Computed values

Compound  Symmetry  Case  Functional  Remark  Result  measured
Be2AlF7  R-3  (01-12)-oriented surface  r2SCAN  -  surface energy σ 0.54 J/m^2  -
lime (calcium oxide)  -  wavelength: 157, thickness: 2000, diameter: 50, bias: 3, gap: G0W0, bands: semilocal  a photodiode's simulation (drift-diffusion, with G0W0's gap and AMSET on r2SCAN's bands)  -  photodiode cut-off frequency 5.17 GHz; quantum efficiency at a wavelength of 157 nm 100 %; bandwidth-efficiency product 5.17 GHz; J_sat 569.3 A/cm²  -
LaSiAsO6  P-6c2  -  r2SCAN  -  shear modulus μ 75 GPa; elastic modulus (E) 197 GPa  -
Na5Mn2AlF12  P21/c  (10-2) surface  r2SCAN+U  -  surface energy σ 0.56 J/m^2  -
Sr2AuSi3  Fmmm  -  r2SCAN  -  shear modulus μ 53 GPa; elastic modulus (E) 126 GPa  -
BaNbO2N  P4mm  -  HSE06  -  heat of formation -2.34 eV per atom  -
La2Zr3O9  P-1  -  HSE06  -  calculated Eg 5.37 eV  -
MnCu3  I4/mmm  -  r2SCAN  -  mean atomic volume 12.3 Å3/atom  -
Mg2Pd2GeTe  P-4m2  -  r2SCAN+rVV10  -  total magnetic moment per atom 0.00 μB/atom  -
IrTe2  P-3m1  -  optB88-vdW  -  density 9.80 g/cm3; signed distance to the hull of all other phases (positive above) 21 meV/atom; DOS at EF 0.64 per eV per atom  density = 10.3 g/cm³ (X-ray density)
NaSc2ZrO2N2  R-3m  -  r2SCAN+rVV10  -  ρλ product 25.5 10⁻¹⁶ Ω m²; ρ × λ (best axis) 17.0 10⁻¹⁶ Ω m²; degree of current spin polarization (negative when minority-spin dominated) 0.00 %  -
GaSO3Cl2F  Cm  -  r2SCAN+rVV10  -  density 2.51 g/cm3; signed distance to the hull of all other phases (positive above) 52 meV/atom; cohesive energy 3.77 eV per atom  -
Li7V2O6F3  C2/m  -  r2SCAN+U  -  calculated Eg (direct) 1.57 eV  -
KCu2SiS2F3  P-4  element: Si  PBEsol  with PBEsol standing in  mean σ_iso(²⁹Si) 359 ppm  -
Sc3HfN4  Cmmm  start: r²SCAN  G0W0@r2SCAN  a lower bound  τh at 2 eV (G₀W₀) 32.9 fs; hole λ_inel (2 eV, G₀W₀) 14.7 nm  -
PtTe  R-3m  -  r2SCAN+D4  -  heat of formation -0.23 eV per atom  -
Tl2InGaTe4  P4/nbm  temperature: 600, bands: hse06, carriers: electrons, doping: 19  strained cells' stresses (r2SCAN+rVV10)  -  longitudinal elastic constant cl (input to AMSET) 49 GPa  -
tantalum monoboride  I41/amd  -  r2SCAN  -  shear modulus μ 216 GPa; elastic modulus (E) 524 GPa  -
Ru4AlSi3  P4/mmm  -  r2SCAN  -  shear modulus μ 119 GPa; elastic modulus (E) 310 GPa  -
LiPd2As  Fm-3m  (110)-oriented surface  PBEsol  -  electron work function 4.16 eV  -
titanium dioxide  P-3m1  -  B3LYP  -  calculated Eg (direct) 4.75 eV; density 2.10 g/cm3  TiO2 (anatase, I41/amd): smallest direct gap = 3.5 eV; TiO2 (rutile, P42/mnm): density = 4.3 g/cm³ (specific gravity)
tungsten diselenide  P63/mmc  -  PBEsol, with HSE06's band energies  -  product of the electron mobility and the 3/2 power of the relative DOS effective mass 540 cm2/V·s; mobility of electrons along the unique axis c of a uniaxial crystal 390 cm2/V·s  -
NaAuGe2Cl6  Pa-3  -  r2SCAN  -  calculated Eg 3.76 eV  -
CuHg2AlTe4  Pmn21  -  AMSET without the carriers' screening of phonons (r2SCAN's bands fitted to HSE06's, with spin-orbit coupling)  -  fraction of electron scattering due to polar phonons in the pure crystal at room temperature 98 %; ratio of the maximum n-type power factor along the best axis to the worst-axis power factor at the same carrier concentration (AMSET, 300 K) 1.4; n-type PF_max at room temperature (AMSET, best axis) 4.4 μW/(cm K²); electrical conductivity at an electron concentration of 10¹⁹ cm⁻³ and 300 K (AMSET) 710 S/cm; μn from AMSET at room temperature and 10¹⁹ electrons/cm³ 443 cm2/V·s  -